Computed values

YCo2Si2 (I4/mmm)
functional: r2SCAN+rVV10
mean ε2 of the transitions between bands from 800 to 2500 nm: 30.9
mean absorption of a small sphere in water from 700 to 1350 nm: 7.1 μm² per μm³
mean absorption of a small sphere in water from 400 to 700 nm: 17.9 μm² per μm³

Zr2GeTe (P6_3/mmc)
functional: r²SCAN
mean ε2 of the transitions between bands from 800 to 2500 nm: 31.9
mean absorption of a small sphere in water from 700 to 1350 nm: 8.2 μm² per μm³
mean absorption of a small sphere in water from 400 to 700 nm: 14.0 μm² per μm³

Rh2SnSi (rhodium tin silicide) (Pmmn)
functional: r²SCAN
mean ε2 of the transitions between bands from 800 to 2500 nm: 19.0
mean absorption of a small sphere in water from 700 to 1350 nm: 6.1 μm² per μm³
mean absorption of a small sphere in water from 400 to 700 nm: 16.3 μm² per μm³

Fe2Co3 intermetallic (I4/mmm)
functional: r²SCAN
mean ε2 of the transitions between bands from 800 to 2500 nm: 19.9
mean absorption of a small sphere in water from 700 to 1350 nm: 6.0 μm² per μm³
mean absorption of a small sphere in water from 400 to 700 nm: 13.6 μm² per μm³

Fe13Ge2 (iron germanide) (P-1)
functional: r²SCAN
mean ε2 of the transitions between bands from 800 to 2500 nm: 41.0
mean absorption of a small sphere in water from 700 to 1350 nm: 5.3 μm² per μm³
mean absorption of a small sphere in water from 400 to 700 nm: 15.9 μm² per μm³

Sr4Ta25O40 (P2/m)
functional: r²SCAN
mean ε2 of the transitions between bands from 800 to 2500 nm: 5.3
mean absorption of a small sphere in water from 700 to 1350 nm: 6.3 μm² per μm³
mean absorption of a small sphere in water from 400 to 700 nm: 13.7 μm² per μm³

Pd5Te (C2/m)
functional: r²SCAN
mean ε2 of the transitions between bands from 800 to 2500 nm: 47.7
mean absorption of a small sphere in water from 700 to 1350 nm: 4.6 μm² per μm³
mean absorption of a small sphere in water from 400 to 700 nm: 18.9 μm² per μm³

Sc11Ga10 (I4/mmm)
functional: r²SCAN
mean ε2 of the transitions between bands from 800 to 2500 nm: 43.1
mean absorption of a small sphere in water from 700 to 1350 nm: 4.6 μm² per μm³
mean absorption of a small sphere in water from 400 to 700 nm: 22.0 μm² per μm³

Hf6O (R-3)
functional: r²SCAN
mean ε2 of the transitions between bands from 800 to 2500 nm: 37.2
mean absorption of a small sphere in water from 700 to 1350 nm: 4.3 μm² per μm³
mean absorption of a small sphere in water from 400 to 700 nm: 12.5 μm² per μm³

Ta5Ge3B (P63/mcm)
functional: r²SCAN
mean ε2 of the transitions between bands from 800 to 2500 nm: 44.3
mean absorption of a small sphere in water from 700 to 1350 nm: 4.6 μm² per μm³
mean absorption of a small sphere in water from 400 to 700 nm: 13.3 μm² per μm³

YIn2Sn intermetallic (P4/mmm)
functional: r²SCAN
mean ε2 of the transitions between bands from 800 to 2500 nm: 45.1
mean absorption of a small sphere in water from 700 to 1350 nm: 3.5 μm² per μm³
mean absorption of a small sphere in water from 400 to 700 nm: 12.5 μm² per μm³

A15 Zr3Au
functional: r²SCAN
mean ε2 of the transitions between bands from 800 to 2500 nm: 49.8
mean absorption of a small sphere in water from 700 to 1350 nm: 3.1 μm² per μm³
mean absorption of a small sphere in water from 400 to 700 nm: 15.4 μm² per μm³

L10 FePd (P4/mmm)
functional: r²SCAN
mean ε2 of the transitions between bands from 800 to 2500 nm: 19.0
mean absorption of a small sphere in water from 700 to 1350 nm: 5.1 μm² per μm³
mean absorption of a small sphere in water from 400 to 700 nm: 16.0 μm² per μm³

Hf3Zr9O4 (hafnium zirconium oxide) (R32)
functional: r²SCAN
mean ε2 of the transitions between bands from 800 to 2500 nm: 33.5
mean absorption of a small sphere in water from 700 to 1350 nm: 4.7 μm² per μm³
mean absorption of a small sphere in water from 400 to 700 nm: 13.3 μm² per μm³

Ti3NbIr2 (Cmmm)
functional: r²SCAN
mean ε2 of the transitions between bands from 800 to 2500 nm: 42.4
mean absorption of a small sphere in water from 700 to 1350 nm: 2.6 μm² per μm³
mean absorption of a small sphere in water from 400 to 700 nm: 10.8 μm² per μm³

Ca3Pd2Bi3 intermetallic (Cmcm)
functional: r²SCAN
mean ε2 of the transitions between bands from 800 to 2500 nm: 16.6
mean absorption of a small sphere in water from 700 to 1350 nm: 6.3 μm² per μm³
mean absorption of a small sphere in water from 400 to 700 nm: 15.5 μm² per μm³

La3Ir3O11 (lanthanum iridium oxide) (Pn-3)
functional: r²SCAN
mean ε2 of the transitions between bands from 800 to 2500 nm: 8.0
mean absorption of a small sphere in water from 700 to 1350 nm: 11.0 μm² per μm³
mean absorption of a small sphere in water from 400 to 700 nm: 4.4 μm² per μm³

Pd3Te8 (R-3)
functional: r²SCAN
mean ε2 of the transitions between bands from 800 to 2500 nm: 43.7
mean absorption of a small sphere in water from 700 to 1350 nm: 5.0 μm² per μm³
mean absorption of a small sphere in water from 400 to 700 nm: 15.7 μm² per μm³

V5Cr intermetallic (Cmmm)
functional: r2SCAN+rVV10
mean ε2 of the transitions between bands from 800 to 2500 nm: 31.4
mean absorption of a small sphere in water from 700 to 1350 nm: 5.3 μm² per μm³
mean absorption of a small sphere in water from 400 to 700 nm: 10.1 μm² per μm³

Tm6Ni2Ga intermetallic (Immm)
functional: r²SCAN
mean ε2 of the transitions between bands from 800 to 2500 nm: 38.9
mean absorption of a small sphere in water from 700 to 1350 nm: 4.9 μm² per μm³
mean absorption of a small sphere in water from 400 to 700 nm: 17.8 μm² per μm³

Nb2Mo2C3 (niobium molybdenum carbide) (C2/m)
functional: r²SCAN
mean ε2 of the transitions between bands from 800 to 2500 nm: 40.8
mean absorption of a small sphere in water from 700 to 1350 nm: 3.9 μm² per μm³
mean absorption of a small sphere in water from 400 to 700 nm: 11.2 μm² per μm³

Pd16B3 (C2/c)
functional: r²SCAN
mean ε2 of the transitions between bands from 800 to 2500 nm: 33.5
mean absorption of a small sphere in water from 700 to 1350 nm: 4.9 μm² per μm³
mean absorption of a small sphere in water from 400 to 700 nm: 20.1 μm² per μm³

Sc2Ni2In intermetallic (P4/mbm)
functional: r2SCAN+rVV10
mean ε2 of the transitions between bands from 800 to 2500 nm: 44.4
mean absorption of a small sphere in water from 700 to 1350 nm: 4.9 μm² per μm³
mean absorption of a small sphere in water from 400 to 700 nm: 16.6 μm² per μm³

RhAuBi4 intermetallic (P4/mmm)
functional: r2SCAN+rVV10
mean ε2 of the transitions between bands from 800 to 2500 nm: 44.1
mean absorption of a small sphere in water from 700 to 1350 nm: 4.93 μm² per μm³
mean absorption of a small sphere in water from 400 to 700 nm: 13.1 μm² per μm³

Hf11Ga10 intermetallic (I4/mmm)
functional: r²SCAN
mean ε2 of the transitions between bands from 800 to 2500 nm: 38.2
mean absorption of a small sphere in water from 700 to 1350 nm: 4.2 μm² per μm³
mean absorption of a small sphere in water from 400 to 700 nm: 14.6 μm² per μm³

Fe5Sn intermetallic (P-3m1)
functional: r2SCAN+rVV10
mean ε2 of the transitions between bands from 800 to 2500 nm: 32.8
mean absorption of a small sphere in water from 700 to 1350 nm: 5.3 μm² per μm³
mean absorption of a small sphere in water from 400 to 700 nm: 17.1 μm² per μm³

LaSnO (lanthanum tin oxide) (P4/nmm)
functional: r²SCAN
mean ε2 of the transitions between bands from 800 to 2500 nm: 10.0
mean absorption of a small sphere in water from 700 to 1350 nm: 4.5 μm² per μm³
mean absorption of a small sphere in water from 400 to 700 nm: 17.3 μm² per μm³

TiVGeC (P63mc)
functional: r²SCAN
mean ε2 of the transitions between bands from 800 to 2500 nm: 32.9
mean absorption of a small sphere in water from 700 to 1350 nm: 6.1 μm² per μm³
mean absorption of a small sphere in water from 400 to 700 nm: 12.6 μm² per μm³

FeSiB (Cmcm)
functional: r²SCAN
mean ε2 of the transitions between bands from 800 to 2500 nm: 16.6
mean absorption of a small sphere in water from 700 to 1350 nm: 6.3 μm² per μm³
mean absorption of a small sphere in water from 400 to 700 nm: 12.2 μm² per μm³

CaScBi intermetallic (I4/mmm)
functional: r²SCAN
mean ε2 of the transitions between bands from 800 to 2500 nm: 7.8
mean absorption of a small sphere in water from 700 to 1350 nm: 6.2 μm² per μm³
mean absorption of a small sphere in water from 400 to 700 nm: 8.9 μm² per μm³

D024 TiPt3 (P63/mmc)
functional: r²SCAN
mean ε2 of the transitions between bands from 800 to 2500 nm: 36.7
mean absorption of a small sphere in water from 700 to 1350 nm: 2.4 μm² per μm³
mean absorption of a small sphere in water from 400 to 700 nm: 6.0 μm² per μm³

YNi3ZnAl (P-62m)
functional: r²SCAN
mean ε2 of the transitions between bands from 800 to 2500 nm: 41.3
mean absorption of a small sphere in water from 700 to 1350 nm: 4.1 μm² per μm³
mean absorption of a small sphere in water from 400 to 700 nm: 19.7 μm² per μm³